Computed values

Mg9NiAu6 in Pm-3m
functional: DFT-r2SCAN
calculated density: 8.72 g cm⁻³
decomposition energy (negative if stable): 48 meV atom⁻¹
E_coh per atom: 3.01 eV per atom
Fermi-level density of states: 0.33 per eV per atom

Ni20Ga3B6 in Fm-3m
functional: DFT-r2SCAN
calculated density: 8.55 g cm⁻³
decomposition energy (negative if stable): -17 meV atom⁻¹
E_coh per atom: 5.10 eV per atom
Fermi-level density of states: 0.44 per eV per atom

Ra8SnO6 in I4/mmm
functional: DFT-r2SCAN
calculated density: 7.86 g cm⁻³
decomposition energy (negative if stable): 38 meV atom⁻¹
E_coh per atom: 4.25 eV per atom

Pd13S4 in P-42m
functional: DFT-r2SCAN
calculated density: 8.55 g cm⁻³
decomposition energy (negative if stable): 94 meV atom⁻¹
E_coh per atom: 3.98 eV per atom
Fermi-level density of states: 0.81 per eV per atom

CoNi2OsRhPt4 in I4mm
functional: DFT-r2SCAN
calculated density: 17.00 g cm⁻³
decomposition energy (negative if stable): 31 meV atom⁻¹
E_coh per atom: 5.67 eV per atom
Fermi-level density of states: 0.93 per eV per atom

Ba16BeV7F48 in P-1
functional: r²SCAN+U
calculated density: 4.72 g cm⁻³
decomposition energy (negative if stable): 56 meV atom⁻¹

Pt4HgSn7 in P-43m
functional: BEEF-vdW
calculated density: 10.48 g cm⁻³
decomposition energy (negative if stable): 41 meV atom⁻¹
Fermi-level density of states: 0.38 per eV per atom

RbSbO3 in Pnn2
functional: r²SCAN+rVV10
calculated density: 5.58 g cm⁻³
decomposition energy (negative if stable): -60 meV atom⁻¹
E_coh per atom: 4.25 eV per atom